Computed values

[HSE06 hybrid DFT] Hf2Al in P-62m, on the lattice of Ti2Al: density of states within about 0.2 eV of the Fermi energy = 0.447 states/eV per atom
[DFT (PBEsol)] Nb6WZn in I4/mmm: density of states within about 0.2 eV of the Fermi energy = 1.066 states/eV per atom, Hill-averaged shear modulus G_H = 48.42 GPa, VRH Young's modulus = 133.8 GPa, C11 = 276.9 GPa, C12 = 153.4 GPa, C13 = 143.8 GPa